First-principles data

At the DFT (r2SCAN) level, Cu₂Au₈Mn (C2/m) shows a density of states within about 0.4 eV of the Fermi level of 0.289 states/eV per atom, a spin polarisation near the Fermi level of -3.83 % and a largest spin moment on one atom of 4.374 μB.